DFT results

BeAg2SnTe3Se [P1] was studied in r2SCAN, where its E_f equals -0.29 eV atom⁻¹.
Rh₂MgIn [No. 123] was studied in r2SCAN+SOC, where its E_f equals -0.56 eV atom⁻¹.
LuZr₃In₂ [No. 164] was studied in PET-OMat-S (machine-learned potential), where its E_f equals -0.25 eV atom⁻¹.
Hf2Sn2O [P4/mmm] was studied in r2SCAN, where its E_f equals -0.73 eV atom⁻¹.